## F⁻-induced Si–Si bond scission in the silicon model cluster Si(OH)₃–SiH₂SiH₃ in water, 3 additional explicit water molecules, 1 M etchant, associative mechanism
r²SCAN-D4/SMD//B3LYP-D4 results
remark: this method missed its lab check
ΔG‡ at 25 °C (maximum rise in G from the reactants or any prior minimum): 36.1 kJ/mol
lg(k/s⁻¹) per bond from Eyring theory at 25 °C and c(etchant) = 1 mol/L: 6.5

## rutile titanium dioxide, Tc atom occupying a Ti lattice site, spin state with total moment 1 μB for defect charge +2 and 2 μB for defect charge +1
HISS results
remark: depends on the cell's size; the host also self-traps holes; such values missed their lab check
vertical luminescence energy for valence-band hole capture, initial defect charge +1: 0.49 eV
vertical photoionisation energy for hole release from charge state +2: 2.59 eV

## bare TiN(100) surface, I atom (in I3Si; bonded to Si) of reacted SiI4 (split into I3Si (on Ti) and I (on Ti)), at a coverage of 0.86/nm²
PBEsol ΔSCF on r²SCAN+rVV10 geometries results
remark: its lab check passed, but had no case like this; other products may be lower; a charge-transfer final state, so the main line may lie higher
I 3d5/2 BE (vs. EF, one-point calibration to experiment): 620.08 eV

## w-aluminum nitride, Ca atom occupying an Al lattice site, charge +1, spin 1, about Cs symmetry, nucleus: Al with 4 N at 1.85 to 1.94 Å, 1.94 Å from the atom with the most spin, mean of 2 alike
DD-PBE0 on HSE06 geometries results
remark: the isotropic part lacks core polarization
isotropic component of the aluminum-27 hyperfine interaction: -11.1 MHz
²⁷Al dipolar hyperfine coupling b (A∥ = a_iso + 2b): 0.48 MHz

## defect complex of an oxygen vacancy and an added nitrogen atom near the a-HfO₂/a-InGa₃Zn₂O₈ heterointerface, 5.8 angstroms inside the HfO₂ (amorphous) from interface 1
HSE results
remark: one site in one model; a lower structure may be missing; includes a wider rearrangement of the stack; not checked against measurements
energy released on binding a free N atom, with the Fermi level at the valence-band maximum of amorphous InGa₃Zn₂O₈: 8.80 eV
E_bind of N (isolated-atom reference, positive = stable against loss of the atom), EF at mid-gap of amorphous InGa₃Zn₂O₈: 4.51 eV

## (Ca, Mo) co-doped monoclinic ZrO₂ (P21/c) with 6.25% Ca and 6.25% Mo on the cation sites, stress-free, Zr₂₈Ca₂Mo₂O₆₄ SQS supercell, one configuration
HSE results
remark: not checked against measurements
calculated VBM–CBM gap (counting any defect levels): 3.35 eV

## clean (112̄0) face of InN, reaction GaCl3(g) → GaCl2* + Cl* (dissociative adsorption; GaCl2 goes to the In atom and Cl to the N atom) at two bonded surface atoms (bare In and bare N), A = 1.40 nm² per surface cell
rev-vdW-DF2//r²SCAN+rVV10 results
remark: not checked against measurements; other bonds change too
energy change on going from the separated reactants to the product: -1.69 eV

## aluminum-assisted abstraction MoOCl₄* + Al* → MoOCl₃* + AlCl* on Mo(321) precovered with 5.4 Al per nm², in-plane cell area 1.11 nm²
harmonic transition-state theory on optB88-vdW//rev-vdW-DF2 results
remark: the same calculation in rev-vdW-DF2 missed its lab check on clean surfaces' barriers; an adsorbed state may be short-lived; it may split as it lands; only an estimate, as no saddle converged; may be too fast, as any rise to the separated fragments isn't counted
common logarithm of the rate constant of the forward reaction in s⁻¹ per site, at 200 °C and unit coverages: 8.2
common logarithm of the rate constant of the forward reaction in s⁻¹ per site, at 300 °C and unit coverages: 9.0
common logarithm of the rate constant of the forward reaction in s⁻¹ per site, at 400 °C and unit coverages: 9.6